Computed values

r2SCAN meta-GGA run on Ga3Hf2 [P4/m] finished: interband imaginary permittivity ε″ at 0.5 eV = 59, interband imaginary permittivity ε″ at 0.75 eV = 49, interband imaginary permittivity ε″ at 1 eV = 34, interband imaginary permittivity ε″ at 1.25 eV = 24, interband imaginary permittivity ε″ at 1.5 eV = 23, interband imaginary permittivity ε″ at 2 eV = 22
r2SCAN meta-GGA run on LaYPdCu [Amm2] finished: worst-axis ρ0λ = 21.8 ×10⁻¹⁶ Ω m²
r2SCAN meta-GGA run on Nb2IrGa [Pmmm], 193Ir Mössbauer spectrum finished: Ir IS vs. Ir metal = 0.79 mm/s
r2SCAN meta-GGA run on Ni9WSi2 [P4/mmm] finished: worst-axis ρ0λ = 39.8 ×10⁻¹⁶ Ω m²